First-principles data

With revTPSS, we obtain for TiNbRuAl in F-43m (at 7.5 GPa) a near-Fermi-level density of states (DOS, window half-width ≈ 0.2 eV) of 1.191 states/eV per atom and a mean magnitude of the group velocity on the Fermi surface of 2.629 10⁵ m/s.

With revPBE, we obtain for Ni3Co3Al2 in P-6m2 a near-Fermi-level density of states (DOS, window half-width ≈ 0.2 eV) of 1.142 states/eV per atom, a spin polarization near the Fermi level of -74.50 % and a largest on-site spin moment of 1.281 μ_B.

With PBE, we obtain for PbVCSn in P3m1 a near-Fermi-level density of states (DOS, window half-width ≈ 0.2 eV) of 0.811 states/eV per atom, a mean magnitude of the group velocity on the Fermi surface of 2.512 10⁵ m/s, a spin polarization near the Fermi level of 41.86 % and a largest on-site spin moment of 1.472 μ_B.

With PBEsol, we obtain for WSeO6 in Pmm2 a near-Fermi-level density of states (DOS, window half-width ≈ 0.2 eV) of 0.382 states/eV per atom.

With revTPSS, we obtain for Ca2TiReO6 in Fm-3m a near-Fermi-level density of states (DOS, window half-width ≈ 0.2 eV) of 0.407 states/eV per atom.

With PBE, we obtain for MoB in Cmcm (at the lattice parameters of CrB) a near-Fermi-level density of states (DOS, window half-width ≈ 0.2 eV) of 0.322 states/eV per atom and a mean magnitude of the group velocity on the Fermi surface of 7.557 10⁵ m/s.

Calculations on In2GaTe2Se in Immm with LDA (VWN) yield a near-Fermi-level density of states (DOS, window half-width ≈ 0.2 eV) of 0.372 states/eV per atom.

Calculations on ScGe2InTe5 in P3m1 with LDA (remark: doubtful) yield a near-Fermi-level density of states (DOS, window half-width ≈ 0.2 eV) of 0.151 states/eV per atom.

With PBEsol, we obtain for NaInB2C2 in P-3m1 (at 3 GPa) a near-Fermi-level density of states (DOS, window half-width ≈ 0.2 eV) of 0.232 states/eV per atom.

With RPBE, we obtain for Ta2ZnSn in Pmmm a near-Fermi-level density of states (DOS, window half-width ≈ 0.2 eV) of 0.519 states/eV per atom.

Calculations on InAgTe2 in P-42_1m with vdW-DF-cx (remark: doubtful) yield a near-Fermi-level density of states (DOS, window half-width ≈ 0.2 eV) of 0.233 states/eV per atom.

Calculations on MoGeSi in I4mm (+1% equibiaxial strain in (001)) with PBE (remark: doubtful) yield a near-Fermi-level density of states (DOS, window half-width ≈ 0.2 eV) of 0.126 states/eV per atom.

With PBE+rVV10L, we obtain for AgCuAl in I4mm (at 16 GPa) a near-Fermi-level density of states (DOS, window half-width ≈ 0.2 eV) of 0.210 states/eV per atom and a mean magnitude of the group velocity on the Fermi surface of 11.11 10⁵ m/s.

Calculations on Sn2CGe in P6_3mc (-1% equibiaxial strain in (0001)) with PBEsol yield a near-Fermi-level density of states (DOS, window half-width ≈ 0.2 eV) of 0.248 states/eV per atom, a ΔE vs. the undeformed cell of 2.064 meV atom⁻¹ and an average in-plane normal stress (+ tensile, − compressive) of -1.369 GPa.

Calculations on a two-dimensional crystal of TaS2 (at the lattice parameters of TaSe2) with PBE yield a near-Fermi-level density of states (DOS, window half-width ≈ 0.2 eV) of 0.627 states/eV per atom.

Calculations on rutile WO2 with LDA yield a near-Fermi-level density of states (DOS, window half-width ≈ 0.2 eV) of 0.236 states/eV per atom, a GH of 159.5 GPa, a Young's modulus (Voigt–Reuss–Hill average) of 413.2 GPa, a single-crystal elastic constant C11 of 481.1 GPa, a single-crystal elastic constant C12 of 381.4 GPa and a single-crystal elastic constant C13 of 187.0 GPa.